DFT results

Formula & System & Method & Remark & ¹⁷O quadrupole coupling C_Q (eQV_zz/h) [MHz] & Electric field gradient asymmetry parameter \\
\hline
amorphous InGaZnO4 (cooled at 3 K/ps) & O atom (bonded to 1 In and 3 Zn; 2.85 Å from the defect) at an O vacancy holding two H (charge 0; as two H on metals; the missing O was bonded to 1 In, 1 Ga and 1 Zn; nearest metals Zn at 2.1 Å, In at 2.1 Å, Zn at 2.7 Å, Ga at 3.0 Å and Ga at 3.1 Å) & r²SCAN & such values missed their lab check; a learned potential made the glass & -1.93 & 0.50 \\